formula  system  method  remark  interlayer adhesion energy per interface [meV/Å^2]
6-layer stack of BN in Ab Bc Ca Bc Ca Bc stacking  sites lettered from the bottom, anions in capitals  r2SCAN+rVV10  not checked against measurements  21.71